rhombohedral GaScN$_{2}$ (R$\bar{3}$m), Cd$_\text{Sc}$ center, sublattice concentration 1/7
functional: DFT (LDA)
remark: doubtful
total spin magnetic moment of the cell: 0.001 μB
largest on-site spin moment: 0.000 μB